Simulation summary

* otherwise H-covered Ge(001)-2×1, reaction AsH2C(CH3)3(g) → AsHC(CH3)3* + H* (dissociative adsorption; AsHC(CH3)3 goes to the Ge atom and H to the Sn atom) at the two atoms of one dimer (bare Ge and bare Sn), 2.56 nm² cell: r2SCAN+rVV10 R(As-Ge) in the transition-state geometry, new bond 2.45 Å, R(H-Sn) in the transition-state geometry, new bond 2.16 Å, d(As–H) at the TS (bond cleaved) 1.72 Å, ν$_i$(TS), lower bound 598 cm^-1